Formula, System, Functional, Remark, "Mo 3d5/2 binding energy (referenced to the Fermi level, calibrated to one measured line) [eV]", Mo 3d5/2 binding energy shift relative to the substrate peak [eV], "Mo 3d5/2 XPS shift due to initial-state effects, measured from the substrate's own peak [eV]", Mo 3d5/2 core-level shift from the substrate line (final-state part only) [eV]
"O-covered Mo(110) (0.50 ML, threefold sites, 2×1)", "surface Mo atom (bonded to 2 O and 10 Mo, and to O of the adsorbate; 1.1 Å below the adsorbate-free surface's top heavy atom; Mo-O 2.03 to 2.09 Å, Mo-Mo 2.67 to 3.15 Å, Mo-adsorbate O 2.27 Å) beside intact adsorbed hexafluoroacetylacetone (enol), surface coverage 0.89 nm⁻²", r2SCAN ΔSCF on r2SCAN+rVV10 geometries, "its lab check passed, but had no case like this; at best metastable, as a reacted form is lower", 228.34, 0.44, 0.54, -0.10